Simulation summary

zinc-blende GaAs (space group F-43m), Ta on Ga's site, charge +1, spin 1/2, about D2d symmetry, nucleus: As with 4 Ga at 2.44 to 2.46 Å, 6.2 Å from the atom with the most spin, mean of 8 alike
functional: HSE06
remark: the isotropic part lacks core polarization; in a test radical the isotropic part was over 25% off the all-electron value
principal ⁷⁵As hyperfine value (smallest in size): 5.05 MHz
principal ⁷⁵As hyperfine value (middle in size): 5.25 MHz
principal ⁷⁵As hyperfine value (largest in size): 7.06 MHz